compound & space group & method & remark & result \\
\hline
Sr2Sn & Pnma & Kwant, on bands from HSE06 with spin-orbit coupling & - & forward peak current density of the tunnel junction 2.3 log₁₀ of A/cm²; tunnelling resistance at zero bias -4 log₁₀ of Ω cm²; reverse tunneling current at V$_{R}$ = 0.3 V 4.55 log₁₀ of A/cm² \\
Cs$_{2}$PbO$_{2}$ (cesium lead oxide) & P$\bar{1}$ & Kwant, on bands from HSE06 with spin-orbit coupling & or less & forward peak current density of the tunnel junction -6 log₁₀ of A/cm² \\